[r2SCAN+rVV10] SrIn2Al2 (Imm2): computed VBM–CBM gap = 0.0 eV
[r²SCAN] Ge2Si (I4/mmm): computed VBM–CBM gap = 0.0 eV
[GGA-PBEsol] wurtzite SiGe (P63mc): computed VBM–CBM gap = 0.4 eV; vs experimental value: Si0.5Ge0.5 (alloy, amorphous): optical gap = 1.43 eV (film, hydrogenated a-Si,Ge:H, about 50 at.% Ge, magnetron sputtered, Tauc plot)
[GGA-PBEsol] WCo(11-20) slab (P-6m2), 4.0 Å thick film: computed VBM–CBM gap = 0.0 eV
[r²SCAN] AlBiO3 (R-3): computed VBM–CBM gap = 3.5 eV
[HSE] BaSrCuO2Br (R3m): computed VBM–CBM gap = 4.1 eV
[GGA-PBEsol] RuNiSi2 (P4/mmm): computed VBM–CBM gap = 0.0 eV
[PBE0@PBE] wurtzite AlN(10-10) slab (P63mc), 10.8 Å thick film: computed VBM–CBM gap = 4.7 eV; vs experimental value: bulk AlN (wurtzite, P63mc): band gap = 6.28 eV (300 K)